First-principles data

Q: What does r2SCAN meta-GGA give for MgIr₃Si₇ [R3̄c]?
A: The rms displacement along one axis at 0 K (Mg) is 0.068 Å, the rms displacement along one axis at 0 K (Ir) is 0.026 Å and the rms displacement along one axis at 0 K (Si) is 0.047 Å.

Q: What does r2SCAN+rVV10 give for MgInSb [Pnma]?
A: The rms displacement along one axis at 0 K (Mg) is 0.067 Å, the rms displacement along one axis at 0 K (In) is 0.053 Å and the rms displacement along one axis at 0 K (Sb) is 0.044 Å.

Q: What does r2SCAN meta-GGA give for ScZr₂ [Cmcm]?
A: The rms displacement along one axis at 0 K (Sc) is 0.049 Å and the rms displacement along one axis at 0 K (Zr) is 0.039 Å.

Q: What does r2SCAN+rVV10 give for Hg₂GeSiAs₄ [I4̄]?
A: The rms displacement along one axis at 0 K (Hg) is 0.045 Å, the rms displacement along one axis at 0 K (Ge) is 0.042 Å, the rms displacement along one axis at 0 K (Si) is 0.050 Å and the rms displacement along one axis at 0 K (As) is 0.043 Å.

Q: What does r2SCAN+U give for Rh2O3(II)-type Fe2O3 [Pbcn]?
A: The rms displacement along one axis at 0 K (Fe) is 0.039 Å and the rms displacement along one axis at 0 K (O) is 0.053 Å.

Q: What does r2SCAN+rVV10 give for Cs₂Ba₃Cu₂Sb₂S₁₀ [C2/m]?
A: The rms displacement along one axis at 0 K (Cs) is 0.046 Å, the rms displacement along one axis at 0 K (Ba) is 0.044 Å, the rms displacement along one axis at 0 K (Cu) is 0.055 Å, the rms displacement along one axis at 0 K (Sb) is 0.041 Å and the rms displacement along one axis at 0 K (S) is 0.059 Å.

Q: What does r2SCAN meta-GGA give for BaMgB₂O₅ [P2₁/c]?
A: The rms displacement along one axis at 0 K (Ba) is 0.037 Å, the rms displacement along one axis at 0 K (Mg) is 0.051 Å, the rms displacement along one axis at 0 K (B) is 0.054 Å and the rms displacement along one axis at 0 K (O) is 0.060 Å.

Q: What does r2SCAN meta-GGA give for Fe₇Pt [Im3̄m]?
A: The rms displacement along one axis at 0 K (Fe) is 0.039 Å and the rms displacement along one axis at 0 K (Pt) is 0.027 Å.